Computed values

[r²SCAN+rVV10] La3CBi (Pnma), (100) surface, ending in La over La and C: surface relaxation Δz of the outer La atoms (relative to the slab center, outward positive) = 0.09 angstrom
[r²SCAN] (001)-oriented orthorhombic CuGe2Nd surface (Cmcm), CuGe2Nd termination above CuGe2Nd: surface relaxation Δz of the outer Nd atoms (relative to the slab center, outward positive) = -0.16 angstrom, surface relaxation Δz of the outer Cu atoms (relative to the slab center, outward positive) = -0.10 angstrom, surface relaxation Δz of the outer Ge atoms (relative to the slab center, outward positive) = 0.03 angstrom